First-principles data

Crystal  Space group  System  Method  Remark  Result
calcium peroxide (CaO₂)  -  (001) surface slab, about 14 Å thick  HISS  -  conduction band minimum below the vacuum level 0.68 eV
Sc₂FeAg  P4/mmm, #123  (110) face, 6.6 Å film  HISS+SOC  doubtful  theoretical energy gap 0.00 eV
Ir4P3N5  P1  -  DFT (LDA)  doubtful  hole effective mass m_h* harmonically averaged over directions 0.454 m_0
B2 PdAl  -  -  r2SCAN+rVV10  -  N(E) within ~0.4 eV of E_F 0.326 states/eV per atom
Pd₈CuGe₂  Immm, #71  (001) face, 17.2 Å film  SOGGA  -  N(E) within ~0.2 eV of E_F 0.554 states/eV per atom
GeSeTe  I2₁2₁2₁, #24  -  PET-MAD-S 1.6 (machine-learned potential)  -  average volume per atom 31.6 Å³/atom
beta-lead(IV) oxide  -  (110) face, 10.6 Å film  DFT-PBEsol  -  E_surf 0.74 J m⁻²
Ge₄Si₉C  Cm, #8  -  DFT-r2SCAN  -  N(E) within ~0.4 eV of E_F 0.050 states/eV per atom; G_VRH 69.88 GPa; polycrystalline Young's modulus (Hill) 168.3 GPa; VRH Poisson's ratio 0.204; Vickers hardness (empirical model) 10.55 GPa; isotropic aggregate V_P 7.380 km/s